Compound  Method  Remark  Al-C distance in the transition state (breaking bond) [Å]  Net Bader charge on the adsorbate in the transition state [e]  Zero-point correction to the forward barrier [eV]
Al(CH$_3$CH(CH$_2$)CH$_3$)Cl(ad) dissociation to AlCl(ad) + CH$_3$CH(CH$_2$)CH$_3$(ad) over NiAl(100) with Al termination  rev-vdW-DF2  the saddle has no imaginary mode on a rigid slab; the barrier may be too low, as DFT didn't follow the whole path  2.68  -0.90  -0.05